CuNiEu in No. 74 by DFT-r2SCAN → net moment 2.4 μB per atom
Mg2PdP in F-43m by DFT-r2SCAN → net moment 0.0 μB per atom
SnCo4Zr3 in No. 229 by DFT-r2SCAN → net moment 0.5 μB per atom
TaPbCsO4 in No. 8 by DFT-r2SCAN → net moment 0.0 μB per atom
AlNi4B4 in No. 71 by DFT-PBE → net moment 0.0 μB per atom
FeTi2O6 in Fddd by r2SCAN+U → net moment 0.0 μB per atom
Nb2N3 in No. 62 by DFT-PBE → net moment 0.0 μB per atom
β-InCl in Cmcm by DFT-PBE → net moment 0.0 μB per atom